DFT results

r2SCAN predicts that the (110) face of BaPd$_{3}$Ag$_{2}$ [Cmmm] has a surface energy of 1.08 J m⁻².

r2SCAN gives the (11-20) face of Zn$_{5}$Se$_{4}$S [R3m] a surface energy of 0.42 J m⁻².

r2SCAN+rVV10 gives NbBrCl$_{4}$ [P-1] an effective static dielectric constant seen by a point charge of 5.9.

r2SCAN+rVV10 gives CdBiAs [P3m1] a ρ of 8.48 g/cm³, an energy relative to competing phases of 148 meV/atom, an E$_{coh}$ of 2.26 eV/atom and a total DOS at the Fermi energy of 0.39 per eV per atom.

the study of doping limits (r2SCAN+rVV10, against HSE06's band edges) gives HgBeTe2 [I-42d] an n-type Fermi-level pinning position below the conduction band edge of 0.79 eV and a p-type doping limit above the VBM of -0.54 eV.

r2SCAN+rVV10 gives NbCuGa$_{2}$ [P4/mmm] a volume per atom of 14.5 A^3/atom.

HSE06, as a correction to r2SCAN+rVV10 gives the (110) face of Ga$_{4}$SnSb$_{2}$Te [I-42m] an ionisation energy calculated with HSE06 of 4.73 eV and an EA (HSE06, most stable surface) of 3.72 eV.

learned potential, on a structure that it relaxed and DFT didn't gives the (0001) face of DyAuGe [P6$_{3}$mc] an E$_{ads}$ of CO (MLIP energy and geometry, no DFT relaxation) of -2.68 eV.

r2SCAN+rVV10 gives a neutral O vacancy in Na2Te2O7 [Imma] (O-rich) a formation enthalpy of 1.44 eV.

r2SCAN predicts that Pr$_{2}$Zr$_{3}$O$_{8}$Cl$_{2}$ [Pbcn] (remark: 4f moments left out) has a net spin moment of 0.00 μB per atom.

HSE06 predicts that double perovskite La$_{2}$MgHfO$_{6}$ has a volume per atom of 13.1 A^3/atom.

B3LYP gives Ba$_{7}$InTa$_{16}$O$_{48}$ [Cm] a ΔE$_{f}$ of -3.23 eV/atom.

a fit to the RPA's screening (on r2SCAN's bands) predicts that Sr$_{8}$Sb$_{4}$OF$_{2}$ [I4/mmm] has an inverse screening length of 1.17 Å⁻¹.

r2SCAN predicts that an isolated Sb solute atom in NbB$_{3}$ [C2/c] has a solution energy of Sb relative to its pure element of 4.96 eV, a heat of solution of antimony at its solubility limit of 4.96 eV and a Sb solute misfit volume ΔV of 7.6 Å³.

r2SCAN gives CuCo2O4 [Imma] a ρ of 6.07 g/cm³, an energy relative to competing phases of 81 meV/atom and an E$_{coh}$ of 4.64 eV/atom.

r2SCAN gives BaCa$_{2}$O$_{3}$ [P-3m1] a net spin moment of 0.00 μB per atom.

r2SCAN predicts that the (0001) face of Fe$_{6}$AlGe [R-3m] (slab: large) has a ΔE$_{ads}$(COOH) at the r²SCAN level of -1.35 eV, a ΔE$_{ads}$(HCOO) at the r²SCAN level of -2.26 eV and a COOH adsorption energy minus HCOO adsorption energy with the r2SCAN meta-GGA functional of 0.908 eV.

r2SCAN predicts that delta′-SrSiO$_{3}$ has a ΔE$_{f}$ of -3.25 eV/atom. When SrSiO3 (C2/c) is measured, the formation enthalpy is -371.2 kcal/mol (single crystal, 298 K).

r2SCAN+rVV10 predicts that TaNb$_{3}$In$_{2}$C$_{2}$ [P3m1] has a net spin moment of 0.00 μB per atom.

r2SCAN gives VFeSi [P-62m] a net spin moment of 0.00 μB per atom.

RPBE gives the (10-10) surface of Hf2GeC [P63/mmc] an E$_{ads}$(C) from RPBE of 2.47 eV.

r2SCAN predicts that FeCoB$_{2}$ [Pmc2$_{1}$] has a volume per atom of 7.8 A^3/atom.

r2SCAN predicts that CaNiAl$_{4}$ [Cmcm] has a volume per atom of 17.4 A^3/atom.

r2SCAN gives Zn7FeTa16N32 [P1] a ΔE$_{f}$ of -0.98 eV/atom.